| crystal | space group | lab value | functional | DOS near EF (about ±0.2 eV) [states/eV per atom] | spin polarization around the Fermi energy [%] | highest spin magnetic moment among all atomic sites [μ_B] |
|---|---|---|---|---|---|---|
| ferric oxide | R-3c | Fe2O3 (α, corundum, R-3c): ordered moment = 5 μB (for Fe) | DFT-LDA | 0.771 | -98.25 | 0.922 |